Formula	Space group	Case	Functional	Closest zirconium–silicon distance, charge state 0 [Å]	Δr(Zr) from the lattice site, q = 0 [Å]
GeSi₃	P4̄m2	zirconium substitutional on silicon, ordered alloy, 2g site coordinated by 2 Si and 2 Ge, mean distance 2.38 Å	DD-RSH-CAM	2.54	0.94